Relaxed structures from a DFT study of the step H* + H* → H2(g) (at two neighbouring top atoms (Ga-H and Ga-H); with H on three top atoms in four) on H-covered Al0.25Ga0.75N(0001)

They can include metastable forms, forms that only their symmetry keeps from distorting, and reference structures, such as a clean host or a free molecule. Many lattices were held, and may come from another functional. Learned potentials proposed many of the starting structures, and made any amorphous part.

A slab (12 Al, 3 B, 9 F, 36 Ga, 18 H and 48 N atoms), relaxed in r2SCAN+rVV10 with the first 45 atoms held:
126
Lattice="10.9418 0 0 -5.4709 9.4759 0 0 0 22" pbc="T T F"
F 3.07 1.156 4.75
F 8.406 2.08 4.75
F -0.534 3.081 4.75
F -2.401 4.314 4.75
F 2.935 5.239 4.75
F 4.937 6.24 4.75
F 3.07 7.473 4.75
F -2.536 8.398 4.75
F -0.534 9.398 4.75
B 3.647 0 5.207
B -1.824 3.159 5.207
B 3.647 6.317 5.207
H 9.118 0 5.737
H 0.912 1.579 5.737
H 6.383 1.579 5.737
H 3.647 3.159 5.737
H 0.912 4.738 5.737
H 6.383 4.738 5.737
H -1.824 6.317 5.737
H -4.559 7.897 5.737
H 0.912 7.897 5.737
N 3.647 0 6.747
N 9.118 0 6.747
N 0.912 1.579 6.747
N 6.383 1.579 6.747
N -1.824 3.159 6.747
N 3.647 3.159 6.747
N 0.912 4.738 6.747
N 6.383 4.738 6.747
N -1.824 6.317 6.747
N 3.647 6.317 6.747
N -4.559 7.897 6.747
N 0.912 7.897 6.747
Ga 1.824 0 7.372
Ga 7.295 0 7.372
Ga -0.912 1.579 7.372
Al 4.559 1.579 7.372
Ga 1.824 3.159 7.372
Ga 7.294 3.159 7.372
Ga -0.912 4.738 7.372
Al 4.559 4.738 7.372
Al -3.647 6.317 7.372
Ga 1.824 6.317 7.372
Ga -0.912 7.897 7.372
Ga 4.559 7.897 7.372
N 4.557 4.741 9.248
N 7.324 0.039 9.315
N 10.008 1.534 9.322
N 4.613 1.579 9.264
N 1.823 3.147 9.302
N 7.262 3.124 9.326
N -0.921 4.734 9.313
N 1.823 6.323 9.31
N 7.263 6.357 9.251
N -0.898 7.892 9.314
N 4.578 7.942 9.34
N -3.668 9.436 9.321
Ga 3.65 0.007 9.941
Al 6.389 1.568 9.936
Ga 3.662 3.153 9.942
Ga 6.378 4.744 9.941
Ga -1.842 6.321 9.948
Al 6.375 7.896 9.931
Al 3.642 9.474 9.942
Ga 0.903 1.563 9.956
Ga 9.108 3.142 9.955
Ga 0.91 4.737 9.961
Ga 3.657 6.325 9.951
Ga 0.929 7.915 9.963
N 6.407 1.528 11.825
N 6.376 7.888 11.815
N 3.597 9.473 11.826
N 3.653 0.004 11.899
N 0.916 1.591 11.887
N -1.827 3.165 11.912
N 3.674 3.192 11.878
N 6.332 4.743 11.879
N 0.935 4.776 11.891
N -1.84 6.32 11.879
N 3.624 6.273 11.931
N 0.966 7.899 11.903
Al 7.299 0.001 12.521
Ga 10.031 1.544 12.515
Ga 4.591 1.607 12.515
Ga 7.251 3.149 12.51
Al 4.563 4.721 12.505
Ga -0.894 4.767 12.529
Al 1.805 6.323 12.493
Ga -0.882 7.875 12.517
Ga 4.561 7.921 12.492
Ga -3.677 9.464 12.519
Ga 1.837 3.169 12.571
Ga 7.275 6.319 12.568
N 4.564 4.728 14.398
N 1.764 6.321 14.395
N 1.845 9.447 14.386
N 1.799 0.001 14.476
N 10.019 1.525 14.474
N 4.577 1.609 14.469
N 1.802 3.198 14.481
N 7.266 3.158 14.467
N -0.867 4.757 14.493
N -3.647 6.328 14.475
N -0.859 7.879 14.477
N 4.548 7.953 14.459
Ga 3.627 6.328 14.709
Ga -1.819 3.156 14.763
Ga -1.815 9.475 14.763
Al 0.934 4.75 15.146
Al 0.951 7.92 15.104
Al 3.6 9.474 15.134
Ga 6.412 1.531 15.221
Ga 0.916 1.611 15.241
Ga 3.624 3.179 15.226
Ga 6.375 4.763 15.22
Ga 6.377 7.883 15.246
Ga -1.84 6.326 15.25
H 9.071 0.011 16.719
H 0.972 4.782 16.731
H 0.976 7.924 16.688
H 6.409 1.537 16.765
H 0.915 1.577 16.786
H 3.694 3.19 16.769
H 6.327 4.732 16.766
H -1.844 6.335 16.795
H 6.353 7.897 16.791

A slab (12 Al, 3 B, 9 F, 36 Ga, 18 H and 48 N atoms), relaxed in rev-vdW-DF2 with the first 45 atoms held:
126
Lattice="10.9418 0 0 -5.4709 9.4759 0 0 0 22" pbc="T T F"
F 3.07 1.156 4.75
F 8.406 2.08 4.75
F -0.534 3.081 4.75
F -2.401 4.314 4.75
F 2.935 5.239 4.75
F 4.937 6.24 4.75
F 3.07 7.473 4.75
F -2.536 8.398 4.75
F -0.534 9.398 4.75
B 3.647 0 5.207
B -1.824 3.159 5.207
B 3.647 6.317 5.207
H 9.118 0 5.737
H 0.912 1.579 5.737
H 6.383 1.579 5.737
H 3.647 3.159 5.737
H 0.912 4.738 5.737
H 6.383 4.738 5.737
H -1.824 6.317 5.737
H -4.559 7.897 5.737
H 0.912 7.897 5.737
N 3.647 0 6.747
N 9.118 0 6.747
N 0.912 1.579 6.747
N 6.383 1.579 6.747
N -1.824 3.159 6.747
N 3.647 3.159 6.747
N 0.912 4.738 6.747
N 6.383 4.738 6.747
N -1.824 6.317 6.747
N 3.647 6.317 6.747
N -4.559 7.897 6.747
N 0.912 7.897 6.747
Ga 1.824 0 7.372
Ga 7.295 0 7.372
Ga -0.912 1.579 7.372
Al 4.559 1.579 7.372
Ga 1.824 3.159 7.372
Ga 7.294 3.159 7.372
Ga -0.912 4.738 7.372
Al 4.559 4.738 7.372
Al -3.647 6.317 7.372
Ga 1.824 6.317 7.372
Ga -0.912 7.897 7.372
Ga 4.559 7.897 7.372
N 7.323 0.038 9.328
N 10.009 1.534 9.333
N 4.613 1.579 9.276
N 1.824 3.148 9.314
N 7.263 3.125 9.337
N -0.92 4.735 9.324
N 4.558 4.741 9.26
N 1.823 6.322 9.323
N 7.264 6.356 9.264
N -0.898 7.892 9.325
N -3.667 9.436 9.333
N 4.578 7.942 9.353
Ga 3.651 0.008 9.965
Ga 0.904 1.564 9.98
Al 6.389 1.568 9.962
Ga 9.108 3.143 9.978
Ga 3.663 3.153 9.967
Ga 0.91 4.737 9.989
Ga 6.379 4.744 9.967
Ga -1.842 6.321 9.973
Ga 3.657 6.324 9.977
Ga 0.928 7.914 9.989
Al 6.376 7.894 9.957
Al 3.642 9.473 9.968
N 3.654 0.005 11.936
N 6.408 1.528 11.863
N 0.916 1.591 11.924
N -1.827 3.165 11.948
N 3.673 3.192 11.916
N 6.334 4.744 11.918
N 0.935 4.774 11.931
N -1.84 6.32 11.917
N 0.965 7.898 11.941
N 6.378 7.887 11.854
N 3.597 9.473 11.865
N 3.624 6.273 11.968
Al 1.806 6.322 12.545
Ga 4.561 7.919 12.542
Al 7.298 0 12.572
Ga 10.031 1.545 12.564
Ga 4.591 1.607 12.565
Ga 7.251 3.149 12.56
Ga 1.837 3.168 12.623
Al 4.563 4.721 12.557
Ga -0.895 4.765 12.581
Ga 7.277 6.319 12.622
Ga -0.884 7.875 12.567
Ga -3.675 9.465 12.569
N 1.846 9.444 14.448
N 1.797 0 14.54
N 10.024 1.521 14.535
N 4.582 1.611 14.532
N 1.805 3.194 14.545
N 7.262 3.153 14.53
N 4.567 4.723 14.463
N -3.646 6.324 14.54
N 1.762 6.319 14.458
N -0.858 7.873 14.54
N 4.552 7.954 14.522
N -0.865 4.758 14.558
Ga -1.818 3.153 14.834
Ga 3.628 6.327 14.785
Ga -1.813 9.473 14.835
Al 0.937 4.746 15.224
Al 0.951 7.919 15.184
Al 3.601 9.473 15.209
Ga 6.416 1.524 15.301
Ga 0.918 1.61 15.321
Ga 3.626 3.176 15.306
Ga 6.378 4.759 15.301
Ga -1.839 6.323 15.33
Ga 6.38 7.88 15.325
H 9.06 0.015 16.803
H 0.971 4.782 16.818
H 0.98 7.917 16.778
H 6.41 1.532 16.855
H 0.914 1.575 16.876
H 3.696 3.186 16.86
H 6.329 4.727 16.856
H -1.84 6.333 16.886
H 6.353 7.897 16.88

A slab (12 Al, 3 B, 9 F, 36 Ga, 18 H and 48 N atoms), relaxed in PBEsol with the first 45 atoms held:
126
Lattice="10.9418 0 0 -5.4709 9.4759 0 0 0 22" pbc="T T F"
F 3.07 1.156 4.75
F 8.406 2.08 4.75
F -0.534 3.081 4.75
F -2.401 4.314 4.75
F 2.935 5.239 4.75
F 4.937 6.24 4.75
F 3.07 7.473 4.75
F -2.536 8.398 4.75
F -0.534 9.398 4.75
B 3.647 0 5.207
B -1.824 3.159 5.207
B 3.647 6.317 5.207
H 9.118 0 5.737
H 0.912 1.579 5.737
H 6.383 1.579 5.737
H 3.647 3.159 5.737
H 0.912 4.738 5.737
H 6.383 4.738 5.737
H -1.824 6.317 5.737
H -4.559 7.897 5.737
H 0.912 7.897 5.737
N 3.647 0 6.747
N 9.118 0 6.747
N 0.912 1.579 6.747
N 6.383 1.579 6.747
N -1.824 3.159 6.747
N 3.647 3.159 6.747
N 0.912 4.738 6.747
N 6.383 4.738 6.747
N -1.824 6.317 6.747
N 3.647 6.317 6.747
N -4.559 7.897 6.747
N 0.912 7.897 6.747
Ga 1.824 0 7.372
Ga 7.295 0 7.372
Ga -0.912 1.579 7.372
Al 4.559 1.579 7.372
Ga 1.824 3.159 7.372
Ga 7.294 3.159 7.372
Ga -0.912 4.738 7.372
Al 4.559 4.738 7.372
Al -3.647 6.317 7.372
Ga 1.824 6.317 7.372
Ga -0.912 7.897 7.372
Ga 4.559 7.897 7.372
N 7.32 0.034 9.314
N 10.012 1.539 9.32
N 4.607 1.58 9.27
N 1.824 3.149 9.302
N 7.266 3.129 9.324
N -0.919 4.736 9.313
N 4.558 4.741 9.257
N 1.823 6.321 9.312
N 7.268 6.351 9.258
N -0.899 7.893 9.314
N 4.576 7.936 9.338
N -3.665 9.441 9.32
Ga 3.651 0.007 9.944
Al 6.388 1.57 9.941
Ga 3.661 3.154 9.946
Ga 6.38 4.744 9.946
Al 6.377 7.895 9.938
Al 3.643 9.473 9.946
Ga 0.905 1.565 9.958
Ga 9.109 3.144 9.956
Ga 0.91 4.736 9.965
Ga -1.839 6.321 9.951
Ga 3.656 6.324 9.954
Ga 0.926 7.912 9.964
N 6.405 1.535 11.835
N 6.379 7.888 11.828
N 3.604 9.473 11.837
N 3.653 0.004 11.904
N 0.917 1.59 11.89
N -1.826 3.164 11.915
N 3.67 3.187 11.882
N 6.341 4.743 11.884
N 0.933 4.768 11.896
N -1.838 6.32 11.884
N 3.628 6.278 11.933
N 0.959 7.899 11.903
Al 7.299 0.001 12.53
Ga 10.033 1.546 12.521
Ga 4.59 1.607 12.522
Ga 7.252 3.149 12.517
Al 4.565 4.719 12.514
Ga -0.895 4.766 12.536
Al 1.805 6.322 12.502
Ga -0.884 7.874 12.524
Ga 4.564 7.92 12.502
Ga -3.675 9.466 12.527
Ga 1.837 3.166 12.578
Ga 7.279 6.318 12.577
N 4.567 4.725 14.417
N 1.769 6.319 14.41
N 1.843 9.449 14.399
N 1.8 0 14.485
N 10.025 1.528 14.48
N 4.581 1.608 14.478
N 1.808 3.188 14.487
N 7.266 3.154 14.476
N -0.87 4.756 14.5
N -3.646 6.323 14.484
N -0.864 7.876 14.485
N 4.554 7.947 14.468
Ga 3.631 6.326 14.713
Ga -1.819 3.154 14.758
Ga -1.814 9.474 14.759
Al 0.95 7.92 15.125
Al 3.602 9.473 15.148
Ga 6.415 1.527 15.232
Ga 3.626 3.175 15.238
Al 0.936 4.742 15.161
Ga 6.38 4.759 15.232
Ga 0.919 1.608 15.251
Ga -1.84 6.322 15.258
Ga 6.382 7.88 15.254
H 9.064 0.011 16.747
H 0.973 7.923 16.723
H 6.412 1.533 16.781
H 0.913 1.573 16.801
H 3.695 3.184 16.787
H 6.334 4.725 16.783
H 0.969 4.777 16.759
H -1.837 6.331 16.808
H 6.356 7.898 16.804
